Q: What does PBE0-D3(BJ)/SMD//B3LYP-D4 give for the aqueous cleavage of the Si-Ge bond of Si(OH)-Ge at a corner of a ten-atom cage cut from silicon and capped with H, as on a (111) face, with Si elsewhere (a cluster model of SiGe) by OH⁻ (3 further explicit waters, etchant at 1 mol/L, direct path with no adduct) (remark: this method missed its lab check; the change with temperature is unreliable; ωB97M-V's barriers for Ge and SiGe are far above those from measured etch rates)?
A: The base-10 logarithm of the per-bond Eyring rate in s⁻¹ at 80 °C and an etchant concentration of 1 mol L⁻¹ is 2.5.

Q: What does HSE06 ΔSCF on r2SCAN+rVV10 geometries give for a Cl atom (in Cl3Si; bonded to Si; one of 3 alike) of reacted SiHCl3 (split into Cl3HOSi (with OH from the slab, with no bond to the surface) and H (on Ge)) on Ge(100)-(2×1), with one OH and one H on each dimer, and every OH on the same side of the row (coverage 0.78 per nm²) (remark: its lab check passed, but had no case like this; other products may be lower)?
A: The EB(Cl 2p3/2) (adsorbate-free surface E_vac = 0, calibrated to one experimental line) is 205.08 eV.

Q: What does harmonic transition-state theory on rev-vdW-DF2 give for the reaction SiCl4* → SiCl3* + Cl* on Si-terminated IrSi(011) (axes b < a < c) precovered with 2.5 CH2CHCH2 per nm² (1.57 nm² cell) (remark: this method missed its lab check on clean surfaces' barriers; the barrier may be too high, as the path starts above the reactants' lowest state; may be too fast, as any rise to the separated fragments isn't counted)?
A: The log10(kf/s⁻¹) at 200 °C is -1.3, the log10(kf/s⁻¹) at 300 °C is 1.1, the log10(kf/s⁻¹) at 400 °C is 2.8 and the log10 γ (reaction probability per gas-phase collision with the surface, no blocking by the layer, 300 °C) is -11.7.

Task: estimate the r2SCAN on r2SCAN+rVV10 geometries result for a surface Al atom (bonded to 3 N, and to Cl of the adsorbate; 1.7 Å below the adsorbate-free surface's top heavy atom; one of 2 alike) beside intact adsorbed ZrCl4 on AlN(0001) with 75% F coverage relative to the top-layer Al sites (coverage 1.00 per nm²) (remark: the slab has an unscreened polarization field; a bond of the surface opens).
Answer: ground-state Bader charge of Al 2.39 e and Bader charge on core-ionised Al, counting the hole's positive charge 2.62 e

Task: estimate the PBEsol ΔSCF on r2SCAN+rVV10 geometries result for a C atom (bonded to 2 H and 2 C; 2.9 Å above the adsorbate-free surface's top heavy atom) of intact adsorbed Ru(EtCp)2 on clean, distorted cubic TaN(100) surface (coverage 0.65 per nm²) (remark: its lab check passed, but had no case like this; the thin slab distorts; the surface is metastable, as it has a lower form; a lower magnetic state wasn't used; partly dissociated, with a bond stretched by over 18%; the slab is probably too thin, so it may be 0.4 eV off; a bond of the surface opens).
Answer: EB(C 1s) (EF = 0, calibrated to one experimental line) 285.40 eV

Q: What does RPBE on r2SCAN geometries give for an extra Ta atom in amorphous Hf41Si11N48 (relaxed from the largest voids, mean over sites) (remark: the same calculation in r2SCAN missed its lab check; a learned potential made the glass; other atoms move most in some hops; single hops understate the barrier to diffusion)?
A: The minimum single-hop barrier is 1.32 eV and the solution energy at the saddle point of the lowest-barrier hop, relative to bulk Ta is 2.29 eV.

Task: estimate the r2SCAN+rVV10 result for the reaction BCl3(g) → BCl2* + Cl* (dissociative adsorption) at the two atoms of the upper terrace's last dimer (bare Si and bare Si) on otherwise H-covered Si(001)-2×1 with rebonded SB steps (4.73 nm² cell) (remark: a bare dimer is flat rather than buckled in some state).
Answer: d(B–Si) at the TS (bond formed) 3.14 angstrom, d(Cl–Si) at the TS (bond formed) 4.59 angstrom, TS bond length of the B–Cl bond that is cleaved 1.75 angstrom and lower-bound estimate of the transition structure's imaginary frequency 112 cm-1

Q: What does TASK on r2SCAN geometries give for Si-doped InSb (F-43m, 9.0×10²⁰ cm⁻³, 6.25% of In sites substituted) (periodic array of neutral dopants, at the undoped r2SCAN+rVV10 lattice, no spin-orbit coupling) (remark: the same calculation in HSE06 missed its lab check)?
A: The rigid-band blue shift of the absorption edge of the undoped host at the same electron density is 1.219 eV, the optical effective mass of the undoped host in the rigid-band approximation at the same electron concentration is 0.215 mₑ and the rigid-band unscreened plasma energy of the pristine host at equal electron density is 2.40 eV.

Q: What does ωB97X-D3(BJ) give for gaseous Zr(NMe2)3(O2CH)⁺ (doublet, cation of: tris(dimethylamido)(formato)zirconium)?
A: The ZPE is 7.335 eV.

Q: What does HSE06 give for a Ga-for-Zr substitution in monoclinic ZrO2 (charge 0, spin 1/2, about C1 symmetry, nucleus: O with 1 Ga at 2.16 Å and 2 Zr at 2.28 to 2.29 Å, with the most spin) (remark: a lower, rearranged state exists)?
A: The net p-electron spin within the atom's projector augmented-wave sphere is 0.703 electrons.

Q: What does r²SCAN give for Ru-for-Sc substitution at the CSL interface of Al3Sc(111) and WC-type TaN(0001) (Ta-terminated) (most stable site, one solute atom per 0.87 nm², matched at 1:4 surface cells, rotated by 0°, TaN strained by -1.6% and -1.6%) (remark: an idealized interface, with no sites tried inside the TaN)?
A: The closest Ru-Al separation at the solute atom is 2.59 angstrom, the closest Ru-Ta separation at the solute atom is 3.24 angstrom, the Ru solute charge from Bader analysis is -2.74 e and the Voronoi volume VV of solute Ru is 16.1 Å³.

Q: What does rev-vdW-DF2 give for Cu(P(CH3)3) adsorbed on Al-terminated θ-CuAl2(001) precovered with 8.2 O per nm² (1.83 nm² cell) (remark: the surface itself rearranges; the layer rearranges into a lower form than its reference; the layer has a lower arrangement that the search missed; the search may have missed a lower arrangement of the layer)?
A: The Bader net charge Q_ads is -0.73 e, the work-function difference between the surface with and without the adsorbate is -0.62 eV and the highest harmonic vibrational frequency of the adsorbate is 3038 cm-1.

Q: What does HSE06 give for a Bi-for-Se substitution in 2H-MoSe2 (remark: not checked against measurements)?
A: The E_ZPL (electron capture, initial charge 0) is 1.19 eV, the lattice reorganization energy λ (e⁻ capture, initial q = 0) is 0.09 eV, the mean phonon energy ħω for electron capture at q = 0 is 23 meV, the lower-bound estimate of the Huang–Rhys parameter S for electron trapping in charge state 0 is 3.7, the configuration-coordinate crossing-point barrier for electron capture by the 0 charge state is 3.55 eV and the free-to-bound emission peak (radiative electron capture, initial q = 0) is 1.11 eV.

Q: What does r2SCAN+rVV10 give for a gain peak (mostly the symmetric C-H stretch of CH3 bonded to C) in the infrared difference spectrum (after less before, reacting groups only, field normal to the surface, 20 cm-1 line width) of the step O-H* + ZnEt2 → O-ZnEt* + C2H6 on amorphous InGaZnO4 with a surface OH density of 6.9 nm⁻² (1.2 nm² cell) (remark: such values missed their lab check in r2SCAN+rVV10; one small patch, and a learned potential made the glass; noisy force constants; the product may have lower forms)?
A: The harm. freq. is 2988 cm-1.

Q: What does TASK on r2SCAN geometries give for Tl-doped SiGe (F-43m, 3.7×10²⁰ cm⁻³, 1.56% of Si sites substituted) (ordered alloy, periodic array of neutral dopants, at the undoped r2SCAN lattice, no spin-orbit coupling) (remark: the same calculation in HSE06 missed its lab check)?
A: The computed carrier-induced bandgap shift at matched hole density (undoped host, uniform neutralising background) is 0.009 eV, the hole optical mass in the jellium-doped pure host at equal carrier density is 0.273 mₑ and the unscreened intraband plasma energy ħω_p of the undoped host cell charged with an equal number of holes in jellium is 1.36 eV.

Q: What does r²SCAN give for Cd on Ga's site next to Sc on Ga's site in wurtzite GaN in P63mc (charge -1, atom: Sc with 4 N at 2.01 to 2.08 Å, part of the defect)?
A: The ground-state Bader charge of Sc is 1.86 e.

Task: estimate the DD-PBE0 result for Cl_i in a-In-Ga-Zn-O (In:Ga:Zn = 2:1:2) (remark: a learned potential made the glass; not checked against measurements; a lower hop is often missed; one hop doesn't show how mobile it is).
Answer: spread (standard deviation) across sites of the lowest one-hop diffusion barrier of Cl, charge -1 0.38 eV

Q: What does r2SCAN on r2SCAN+rVV10 geometries give for a surface W atom (bonded to 10 W, and to N and Ta of the adsorbate; 0.2 Å above the adsorbate-free surface's top heavy atom) beside the adsorbed product of the step Ta(NMe2)5 → Ta(NMe2)4* + NMe2* on adsorbate-free W (110) facet (coverage 0.88 per nm²) (remark: the product may have lower forms)?
A: The ground-state Bader charge of W is 0.16 e and the Bader charge on core-ionised W, counting the hole's positive charge is -0.45 e.

Q: What does PBE0-D3(BJ)//ωB97X-D3(BJ) give for the gas-phase dissociative ionization e⁻ + GeMe2(NMe2) → GeMe2 + NMe2⁺ (rearranged) + 2 e⁻ (remark: not checked against measurements; a structure keeps a stray imaginary mode)?
A: The thermodynamic energy threshold E_thr at 0 K is 7.92 eV.

Task: estimate the B2GP-PLYP-D3(BJ)//ωB97X-D3(BJ) result for the gas-phase dissociative electron attachment e⁻ + Pt(NH2)(acac) → Pt(acac) + NH2⁻ (acac: acetylacetonato) (remark: not checked against measurements).
Answer: thermodynamic energy threshold E_thr at 0 K 3.02 eV

Q: What does r²SCAN give for an O vacancy near the interface of nitrided SiO2 on the polar faces of 4H-SiC (2.1 Å into the amorphous SiO2 from interface 1, the Si face, (0001), of 4H-SiC against nitrided SiO2, total charge 0, reaction: Si-Si + H2O → Si-OH + H-Si) (remark: one path at one site in one model; only H's modes are counted, with one too many at the saddle; not checked against measurements)?
A: The ZPE correction to the forward barrier (H) is -0.081 eV, the zero-point energy correction to the forward activation energy, with deuterium is -0.057 eV, the zero-point energy correction to the reverse barrier for hydrogen is -0.020 eV, the ΔZPE of the reverse barrier with deuterium is -0.014 eV, the zero-point energy correction to the reaction energy, with hydrogen is -0.061 eV and the reaction ZPE change, products minus reactants, with D is -0.043 eV.

Task: estimate the r2SCAN+rVV10 result for cubic rocksalt (B1) ZnO doped with aluminum on 12.5% of the cation sites, charge-balanced by vacancies on 6.25% of the cation sites (stress-free, one quasi-random Zn39Al6O48 cell).
Answer: unit-cell parameter a 4.216 angstrom

Q: What does HSE06 give for an O vacancy with added H near the interface of HfO2 on Ge(001) (0.4 Å into the amorphous HfO2 from interface 1, the upper (001) face of Ge against HfO2) (remark: one site in one model; the passivant doesn't stay bonded at the defect)?
A: The total spin magnetization in charge state +1 is 0.00 Bohr magnetons, the nearest-neighbor distance of the H atom, to O, charge state +1 is 0.979 angstrom and the IAO partial charge on H (charge state +1) is 0.40 e.

Task: estimate the binary-encounter-Bethe (BEB) theory on G0W0 levels//ωB97X-D3(BJ) result for gaseous SnF4(NHMe2) (name: (dimethylamine)tetrafluorotin) (remark: not checked against measurements).
Answer: electron energy E_max at peak ionization cross section 96 eV

Q: What does r2SCAN + harmonic transition-state theory give for F migration by the interstitial mechanism in MoC in P-6m2 (on the way F takes a site of C and pushes that atom out, in the fastest direction, along [001], under 1 bar each of HF and H2, as if the solution stayed dilute and no compound formed) (remark: not checked against measurements)?
A: The common logarithm of the permeability coefficient in atoms per metre per second at 100 °C is -82.9, the common logarithm of the permeability coefficient in atoms per metre per second at 400 °C is -37.9 and the common logarithm of the permeability coefficient in atoms per metre per second at 800 °C is -17.0.

Q: What does r²SCAN give for Ge at the (21-31) TB in hcp Ru (substituting for Ru 0.9 Å from the boundary plane, one solute atom per 0.93 nm²) (remark: this method missed its lab check)?
A: The solute binding energy relative to a substitutional site in bulk Ru, negative if bound is -1.05 eV.

Task: estimate the vdW-DF2 result for GaMe3 adsorbed on Pt(111), with a quarter layer of O in fcc hollows (2×2) (coverage 0.94 per nm², reacted: split into GaCH3 (on O and Pt), CH3 (on O) and CH3 (on Pt), 2 Ga-C bonds opened) (remark: not checked against measurements; other products may be lower).
Answer: E_ads for reactive adsorption from the gas phase (negative if exothermic) -2.81 eV

Q: What does r2SCAN on r2SCAN+rVV10 geometries give for the reaction Si-Si + HCl → Si-Cl + H-Si of one molecule with one Si-Si bond in hydrogenated amorphous silicon, with 10% H (modelled as H12Si108) (at one 2.41 Å bond picked as typical, with the attacked Si bonded to 4 Si, and the leaving Si to 4 Si at angles of 90°, 107° and 118° to the bond) (remark: not checked against measurements; a learned potential made the glass; some cells of the glass have a lower form)?
A: The energy of the unreacted molecule adjacent to the bond vs. the isolated molecule and guest-free glass is 0.63 eV.

Q: What does RPBE on rescaled r2SCAN geometries give for an extra N atom in amorphous Ru70Ta30 (mean over cells, most stable site half filled in equilibrium with ideal N2 gas) (remark: not checked against measurements; the glass itself settled at a site, which makes this unsure; a most stable site has a host atom moved to another place, and a lower one may have been missed; a learned potential made the glass)?
A: The gas pressure at 25 °C as log₁₀(p/bar) is -11.8, the gas pressure at 100 °C as log₁₀(p/bar) is -7.6 and the gas pressure at 400 °C as log₁₀(p/bar) is -0.3.

Task: estimate the HSE06 result for a Ge vacancy near the SiO2/Si0.5Ge0.5(001) interface (Si0.5Ge0.5 strained to Si) (2.0 Å into the Si0.5Ge0.5 from interface 2, at a site bonded to 1 Ge + 3 Si) (remark: one site in one model; the defect moves or rebonds away from this site).
Answer: total spin magnetization in charge state -1 1 Bohr magnetons, smallest Si-Si interatomic distance across the vacant site (charge state -1) 2.38 angstrom and largest atomic Hirshfeld spin population, on Si, charge state -1 0.50 Bohr magnetons

Task: estimate the r2SCAN+rVV10 result for the reaction O-H* + ZnEt2 → O-ZnEt* + C2H6 (first ligand exchange) on α-Al2O3(0001), chlorinated, 5.1 terminal Cl plus 5.1 bridging OH per nm² (1.37 nm² cell).
Answer: length of the newly formed Zn-O bond in the product 2.18 angstrom

Q: What does r²SCAN give for a vacancy of Hf next to a vacancy of O in HfSiO4 in I41/amd (charge 0)?
A: The q_Bader(Si) for one atom 3.4 Å from the defect center is 3.16 e, the q_Bader(O) for one atom 3.5 Å from the defect center is -1.52 e, the q_Bader(Hf) for one atom 3.5 Å from the defect center is 2.73 e, the q_Bader(Hf) for one atom 3.7 Å from the defect center is 2.71 e and the q_Bader(O) for one atom 5.1 Å from the defect center is -1.61 e.